Calculated properties

Compound; Space group; System; Theory; Formation energy [eV]
Pt₃Se₄Te₂; P3̄m1; neutral platinum vacancy defect (Vac_Pt) (next to 3 Se and 3 Te), relative to the pure elements, supercell of 36 atoms; PBE+D3(BJ); 2.0
Hf6FeGa2; P-62m; neutral Fe-on-Hf antisite (13-fold site), 27-atom cell, from the pure elements; DFT-PBEsol; 1.4
CaLaSn; P6₃/mmc; neutral lanthanum vacancy defect (Vac_La), relative to the pure elements, supercell of 36 atoms; DFT-r2SCAN; 0.4
yttrium oxyselenide; P3̄m1; neutral copper interstitial (Cuᵢ), relative to the pure elements, supercell of 30 atoms; DFT-PBE; 3.0